First-principles data

* amorphous AlOF, ligand transfer F* + SiCl(CH3)3 → Cl* + SiF(CH3)3, which hands Cl to a top Al atom (originally bonded to 4 F and 2 O), 1.39 nm² cell: r²SCAN+rVV10 (remark: one site of one small amorphous model; the starting site has a lower form) atomic charge of the reacting Al atom at the transition state from Bader analysis 2.62 e, atomic charge of the reacting F atom at the transition state from Bader analysis -0.90 e, atomic charge of the reacting Si atom at the transition state from Bader analysis 2.90 e, atomic charge of the reacting Cl atom at the transition state from Bader analysis -0.78 e
* α-AlF3(01-12) at its fivefold site, ligand transfer F* + Ga(CH3)3 → CH3* + GaF(CH3)2, which hands CH3 to a top Al atom (originally bonded to 5 F), 1.92 nm² cell: r²SCAN+rVV10 (remark: the saddle covers only part of the step) atomic charge of the reacting Al atom at the transition state from Bader analysis 2.63 e, atomic charge of the reacting F atom at the transition state from Bader analysis -0.86 e, atomic charge of the reacting Ga atom at the transition state from Bader analysis 1.40 e, atomic charge of the reacting C atom at the transition state from Bader analysis -0.63 e
* otherwise clean AlN(10-10), reaction NH3(g) + C2H5* → NH2* + C2H6(g) (exchange with a surface group; the molecule's H atom bonds to the surface group's C atom, and the rest of the molecule stays on the surface) at a surface Al atom, a neighbouring N bears H, 1.23 nm² cell: r²SCAN+rVV10 (remark: charges from the smooth valence density) AIM charge of the reacting Al atom in the transition structure 2.39 e, AIM charge of the reacting C atom in the transition structure -0.38 e, AIM charge of the reacting N atom in the transition structure -1.57 e, AIM charge of the reacting H atom in the transition structure 0.24 e